First-principles data

formula	symmetry	case	method	result
BaY2Ag3	-	thin (110)-oriented layer, slab thickness of about 8 Å, indexed in the ordered cell, Ba atoms nearest the surface replaced with Ca	GGA-PBEsol	computed energy band gap 0.00 eV
NbNi2Al3	P4/mmm	-	PET-OMat-S (machine-learned potential)	elastic stiffness constant C44 114.4 GPa; ν_H 0.276; polycrystalline P-wave velocity 6.675 km/s; polycrystalline shear wave velocity 3.711 km/s; Debye characteristic temperature from elastic data 515.5 K